compound	case	method	remark	result
InGaZnO4 quenched into the amorphous state at 270 K ps⁻¹	Ga atom (neighbours O at 1.81, 1.89, 2.01 and 2.15 Å; H at 1.67 Å; nearest metal Zn at 3.11 Å; 1.67 Å from the defect) at an O vacancy holding one H (charge -1; as H on metal; the missing O was bonded to 1 In and 2 Ga; nearest metals Ga at 1.7 Å, Ga at 1.8 Å, In at 2.5 Å, Ga at 3.4 Å and Zn at 3.4 Å)	LAK on r2SCAN geometries	such values missed their lab check; a learned potential made the glass; metals trap two of the electrons, and in HSE06 such forms are almost never as stable as charge +1; includes a lasting rearrangement of the glass	quadrupole coupling C_Q of ⁷¹Ga -22.5 MHz; field-gradient asymmetry η 0.21
amorphous Ga2O3 (a-Ga2O3)	Ga atom (bonded to 5 O; 2.90 Å from the defect) at an O vacancy holding one H (charge -1; as H on metal; the missing O was bonded to 3 Ga; nearest metals Ga at 1.3 Å, Ga at 1.8 Å, Ga at 2.5 Å, Ga at 3.0 Å and Ga at 3.1 Å)	LAK on r2SCAN geometries	such values missed their lab check; a learned potential made the glass; metals trap two of the electrons, and in HSE06 such forms are almost never as stable as charge +1	quadrupole coupling C_Q of ⁷¹Ga 16.9 MHz
non-crystalline In–Ga–Zn oxide with [In]:[Ga]:[Zn] = 1:3:2	Ga atom (bonded to 4 O at 1.79 to 1.87 Å), defect-free, melt-quenched sample 2	LAK on r2SCAN geometries	such values missed their lab check; a learned potential made the glass	quadrupole coupling C_Q of ⁷¹Ga 15.4 MHz